Computed values

Compound; Space group; System; Theory; Remark; Total magnetic moment per atom [Bohr magnetons per atom]
monoclinic CoNiRu; C2/m, monoclinic; (100) slab, 15.7 Å film; SOGGA; -; 0.5
rhombohedral AuCoO2; R-3m, rhombohedral; (11-20) slab, 10.0 Å film; HSE12s; -; 0.3
tetragonal Co4Cr; I4/m, tetragonal; -; GGA-PBEsol; doubtful; 0.7
tetragonal Co5Ir4; I4/mmm, tetragonal; (100) slab, 7.7 Å film; r2SCAN+rVV10; -; 1.3
TiAlIr2Co8; P-4m2; -; DFT-LDA; -; 1.1
tetragonal ordered MnRu2Sb0.5As0.5; P4/mmm, tetragonal; -; GGA-PBEsol; -; 1.0
trigonal AlCoRhRu; P3m1, trigonal; (11-20) slab, 4.1 Å film; r2SCAN+rVV10; -; 0.9
monoclinic Co4Ga3Hf2; C2/m, monoclinic; -; HSE; -; 0.6